Compound, Space group, System, Method, Remark, Result
hexagonal Ta2AlC, P63/mmc, "vacancy-mediated migration of Be, Al-site substitutional–vacancy pair, vacancy also on the Al site", r²SCAN, -, magnetic moment of Be at the transition state 0 μ_B; relaxation volume at the saddle point -2.4 Å3; closest Be-Ta contact in the saddle-point configuration 2.80 angstrom; closest Be-Al contact in the saddle-point configuration 2.98 angstrom
Ta2N, P-31m, "Be migration by the vacancy mechanism, on Ta's site, paired with a vacancy of Ta", r²SCAN, -, magnetic moment of Be in the lowest-energy state 0 μ_B; ground-state relaxation volume -5.6 Å3; minimum Be-N distance in the ground state 1.67 angstrom
Be atom inserted into amorphous Ta4N5, -, "relaxed from the largest voids, site-averaged", r²SCAN, a learned potential made the glass, local moment on the Be atom at its resting site 0 μ_B; first-neighbour distance of the Be atom at its local energy minimum 1.62 angstrom
Be atom inserted into amorphous Ti37Al27C36, -, "relaxed from the largest voids, site-averaged", r²SCAN, a learned potential made the glass, "μ(Be) at the saddle point, lowest-barrier hop 0 μ_B; Be nearest-neighbor distance in the transition state of the easiest hop 2.05 angstrom"